Calculated properties

Na$_2$MgMn$_2$O$_6$ in R-3 by r2SCAN+SOC => orbital moment per Mn atom (M ∥ c) -0.014 μ_B, orbital moment per O atom (M ∥ c) 0.002 μ_B, orbital magnetic moment of manganese with spins along the a axis -0.012 μ_B, orbital magnetic moment of oxygen with spins along the a axis 0.002 μ_B